Simulation summary

Co₃NbTi₂ [Imma, orthorhombic]
functional: DFT-PBEsol
average DOS within approximately ±0.4 eV of the Fermi level: 0.841 states/eV per atom

Ga₂ScYN₄ [P2/m, monoclinic], neutral N_Sc defect, supercell size: 32 atoms, reference: pure elements
functional: DFT-HSE06
remark: doubtful: it includes the strain energy of another functional's geometry
formation enthalpy: 7.3 eV

Te₂As₂Se, 2D sheet
functional: r²SCAN+D3(BJ)
VBM depth below vacuum: 5.0 eV

SnHf₃O₈ [P2, monoclinic], Zr_Hf defect (site 1 of 3), 1 out of 6
functional: evGW0@r²SCAN
calculated largest spacing between adjacent energy levels near the Fermi level: 5.898 eV
calculated energy gap between occupied and unoccupied states: 5.898 eV

Pd₂Y₃ [P4/mbm, tetragonal]
functional: SevenNet-l3i5 (machine-learned potential)
remark: without LO-TO splitting
highest phonon wavenumber at q = 0 (without LO–TO splitting): 138 cm-1

Sc₆BSe₅ [C2/m, monoclinic], neutral Seᵢ defect, periodic cell with 36 atoms
functional: DFT-r2SCAN
average DOS within approximately ±0.4 eV of the Fermi level: 0.390 states/eV per atom

Y₂BaS₃ [C2/m, monoclinic]
functional: TM
average DOS within approximately ±0.4 eV of the Fermi level: 0.390 states/eV per atom

Ti3Ir4In [P4/mmm], Hg substituting for In, 1 in 4
functional: DFT-r2SCAN
ΔE_sub: 1.1 eV

AgBSe2, (110) film, about 8 Å thick (on the ordered crystal's own axes)
functional: DFT-HSE06
calculated band-gap energy: 2.4 eV

CsH₂I [Pmmn, orthorhombic]
functional: r²SCAN+rVV10
remark: doubtful
hole effective mass mh* harmonically averaged over directions: 1.645 m₀

AuBa₂Se(100) surface [Pmmn, orthorhombic], 9.1 Å thick
functional: DFT (LDA)
work function φ: 2.2 eV

PdPt₄La [P6̄m2, hexagonal]
functional: DFT-PBEsol
average DOS within approximately ±0.4 eV of the Fermi level: 0.660 states/eV per atom

cobaltic chloride [R3̄, rhombohedral]
functional: DFT-HSE06
calculated direct gap Eg,dir: 3.464 eV
hole effective mass mh* harmonically averaged over directions: 1.342 m₀

Cr₂GaRbO₈ [C2/m, monoclinic], Ca_Rb defect, 1 out of 4
functional: DFT-HSE06
remark: doubtful: it includes the strain energy of another functional's geometry
ΔE_sub: -1.6 eV

WCrCo2 [P4/mmm], neutral C interstitial, 32-atom cell
functional: r²SCAN+rVV10
average DOS within approximately ±0.4 eV of the Fermi level: 0.782 states/eV per atom

MoZr₂N₃(100) surface [C2/m, monoclinic], 11.4 Å thick
functional: DFT-HSE06
average DOS within approximately ±0.2 eV of the Fermi level: 0.254 states/eV per atom